Q: What does DFT-HSE06 give for carbon on the oxygen site in alpha-Ga2O3 (chemical potentials referenced to the elemental phases) (remark: not checked against measurements)?
A: The E_form (EF at midgap) is 6.33 eV, the favored charge state for the Fermi level at the gap center is 4 e, the charge-state +4 formation energy (EF at the VB maximum) is -2.95 eV, the charge-state +2 formation energy (EF at the VB maximum) is 2.27 eV, the charge-state -1 formation energy (EF at the VB maximum) is 11.09 eV and the charge-state -2 formation energy (EF at the VB maximum) is 14.95 eV.

Q: What does DFT-HSE06 give for lithium on the indium site in InAlP2 [P-4m2, #115] (chemical potentials referenced to the elemental phases) (remark: not checked against measurements)?
A: The E_form (EF at midgap) is 0.86 eV, the favored charge state for the Fermi level at the gap center is -2 e, the charge-state 0 formation energy (EF at the VB maximum) is 2.25 eV, the charge-state -1 formation energy (EF at the VB maximum) is 2.53 eV and the charge-state -2 formation energy (EF at the VB maximum) is 3.12 eV.

Q: What does rev-vdW-DF2 with HSE06 band edges give for a phosphorus interstitial in rhombohedral BaTiO3 (chemical potentials referenced to the elemental phases) (remark: a lower state may be missing; not checked against measurements)?
A: The E_form (EF at midgap) is 1.61 eV and the favored charge state for the Fermi level at the gap center is 3 e.

Task: estimate the r2SCAN with HSE06 band edges result for cadmium on the lithium site in LiNbO3-type LiTaO3 (chemical potentials referenced to the elemental phases) (remark: not checked against measurements).
Answer: E_form (EF at midgap) 2.06 eV and favored charge state for the Fermi level at the gap center 1 e

Q: What does DFT-HSE06 give for strontium on the zinc site in Zn4SeS3 [P-43m, #215] (ordered compound, μi set to the pure elements) (remark: not checked against measurements)?
A: The E_form (EF at midgap) is -0.87 eV, the favored charge state for the Fermi level at the gap center is 0.00 e and the charge-state 0 formation energy (EF at the VB maximum) is -0.87 eV.

Q: What does DFT-HSE06 give for Sn on Mg's site in Mg3CdTe4 [P-43m] (an ordered alloy, with the pure elements as reservoirs) (remark: not checked against measurements)?
A: The E_form (EF at midgap) is 2.55 eV, the favored charge state for the Fermi level at the gap center is 0.00 e, the charge-state +2 formation energy (EF at the VB maximum) is 0.34 eV, the charge-state +1 formation energy (EF at the VB maximum) is 1.27 eV and the charge-state 0 formation energy (EF at the VB maximum) is 2.55 eV.

Task: estimate the DFT-HSE06 result for rhenium on the zinc site in MgZn3Se4 [P-43m, #215] (ordered compound, μi set to the pure elements) (remark: a hybrid suits this metal reservoir poorly; not checked against measurements).
Answer: E_form (EF at midgap) 4.37 eV, favored charge state for the Fermi level at the gap center 1 e, charge-state +3 formation energy (EF at the VB maximum) 2.28 eV, charge-state +2 formation energy (EF at the VB maximum) 2.33 eV, charge-state +1 formation energy (EF at the VB maximum) 3.05 eV and charge-state 0 formation energy (EF at the VB maximum) 4.43 eV

Q: What does r2SCAN+rVV10 with HSE06 band edges give for vanadium (V, which isn't a vacancy) on Hf's site in 1T-HfS2 [P-3m1] (with the pure elements as reservoirs) (remark: not checked against measurements)?
A: The E_form (EF at midgap) is 2.63 eV and the favored charge state for the Fermi level at the gap center is -1 e.

Task: estimate the DFT-HSE06 result for bromine on the phosphorus site in In4AsP3 [P-43m, #215] (ordered compound, μi set to the pure elements) (remark: not checked against measurements).
Answer: E_form (EF at midgap) -0.05 eV, favored charge state for the Fermi level at the gap center 2 e and charge-state +2 formation energy (EF at the VB maximum) -1.20 eV

Q: What does r2SCAN+rVV10 with HSE06 band edges give for an iron interstitial in Te-I (chemical potentials referenced to the elemental phases) (remark: an unsure finite-size correction; a lower state may be missing; not checked against measurements)?
A: The E_form (EF at midgap) is 1.08 eV and the favored charge state for the Fermi level at the gap center is 1 e.

Task: estimate the DFT-HSE06 result for a silicon interstitial in zincblende CdTe (chemical potentials referenced to the elemental phases) (remark: a lower state may be missing; not checked against measurements).
Answer: E_form (EF at midgap) 2.88 eV, favored charge state for the Fermi level at the gap center 2 e, charge-state +2 formation energy (EF at the VB maximum) 1.30 eV and charge-state 0 formation energy (EF at the VB maximum) 3.57 eV

Task: estimate the rev-vdW-DF2 with HSE06 band edges result for interstitial Ru in Al7BN8 [Cm] (an ordered alloy, with the pure elements as reservoirs) (remark: a lower state may be missing; not checked against measurements).
Answer: E_form (EF at midgap) 5.01 eV and favored charge state for the Fermi level at the gap center 0.00 e

Task: estimate the r2SCAN with HSE06 band edges result for scandium on the aluminum site in Ga3AlP4 [P-43m, #215] (ordered compound, μi set to the pure elements) (remark: not checked against measurements).
Answer: E_form (EF at midgap) -0.08 eV and favored charge state for the Fermi level at the gap center 0.00 e

Q: What does DFT-HSE06 give for bromine on the oxygen site in trigonal LiNbO3 (chemical potentials referenced to the elemental phases) (remark: a lower state may be missing; not checked against measurements)?
A: The E_form (EF at midgap) is 3.25 eV, the favored charge state for the Fermi level at the gap center is 1 e, the charge-state +5 formation energy (EF at the VB maximum) is -6.30 eV, the charge-state +1 formation energy (EF at the VB maximum) is 0.68 eV, the charge-state 0 formation energy (EF at the VB maximum) is 5.22 eV and the charge-state -1 formation energy (EF at the VB maximum) is 9.96 eV.

Task: estimate the rev-vdW-DF2 with HSE06 band edges result for rhodium on the aluminum site in InAl3As4 [P-43m, #215] (ordered compound, μi set to the pure elements) (remark: not checked against measurements).
Answer: E_form (EF at midgap) 2.28 eV and favored charge state for the Fermi level at the gap center 0.00 e

Task: estimate the DFT-HSE06 result for niobium on the indium site in InAl3P4 [P-43m, #215] (ordered compound, μi set to the pure elements) (remark: a hybrid suits this metal reservoir poorly; not checked against measurements).
Answer: E_form (EF at midgap) 1.17 eV, favored charge state for the Fermi level at the gap center 0.00 e, charge-state +2 formation energy (EF at the VB maximum) -0.06 eV, charge-state +1 formation energy (EF at the VB maximum) 0.24 eV, charge-state 0 formation energy (EF at the VB maximum) 1.17 eV and charge-state -1 formation energy (EF at the VB maximum) 3.56 eV

Q: What does r2SCAN+rVV10 with HSE06 band edges give for a titanium interstitial in rhombohedral Bi2Te3 (chemical potentials referenced to the elemental phases) (remark: a lower state may be missing; not checked against measurements)?
A: The E_form (EF at midgap) is -0.56 eV and the favored charge state for the Fermi level at the gap center is 2 e.

Q: What does DFT-HSE06 give for lead on the antimony site in stibnite Sb2S3 (at the 4c position, 6 × S at ⟨d⟩ = 2.84 Å, Δμ = 0 for every species exchanged, relative to its elemental phase) (remark: not checked against measurements)?
A: The E_form (EF at midgap) is -0.51 eV, the favored charge state for the Fermi level at the gap center is -1 e, the charge-state +1 formation energy (EF at the VB maximum) is -0.47 eV and the charge-state -1 formation energy (EF at the VB maximum) is 0.41 eV.

Q: What does rev-vdW-DF2 with HSE06 band edges give for lead on the silicon site in Si2CN4 [Aea2, #41] (chemical potentials referenced to the elemental phases) (remark: not converged with the cell's size; not checked against measurements)?
A: The E_form (EF at midgap) is 5.10 eV and the favored charge state for the Fermi level at the gap center is -2 e.

Q: What does rev-vdW-DF2 with HSE06 band edges give for interstitial Pd in Al4Sb3As [P-43m] (an ordered alloy, with the pure elements as reservoirs) (remark: a lower state may be missing; not checked against measurements)?
A: The E_form (EF at midgap) is 0.43 eV and the favored charge state for the Fermi level at the gap center is 0.00 e.

Q: What does r2SCAN with HSE06 band edges give for yttrium on the magnesium site in MgZnO2 [Pmc21, #26] (ordered compound, μi set to the pure elements) (remark: not checked against measurements)?
A: The E_form (EF at midgap) is -2.35 eV and the favored charge state for the Fermi level at the gap center is 1 e.

Q: What does rev-vdW-DF2 with HSE06 band edges give for interstitial N in Al8SbAs7 [F-43m] (an ordered alloy, with the pure elements as reservoirs) (remark: a lower state may be missing; not checked against measurements)?
A: The E_form (EF at midgap) is 1.25 eV and the favored charge state for the Fermi level at the gap center is 0.00 e.

Q: What does r2SCAN+rVV10 with HSE06 band edges give for platinum on the molybdenum site in 2H-MoSe2 (chemical potentials referenced to the elemental phases) (remark: not checked against measurements)?
A: The E_form (EF at midgap) is 3.96 eV and the favored charge state for the Fermi level at the gap center is -1 e.

Q: What does rev-vdW-DF2 with HSE06 band edges give for a potassium interstitial in luzonite Ga3AlAs4 (ordered compound, μi set to the pure elements) (remark: a lower state may be missing; not checked against measurements)?
A: The E_form (EF at midgap) is 2.40 eV and the favored charge state for the Fermi level at the gap center is 1 e.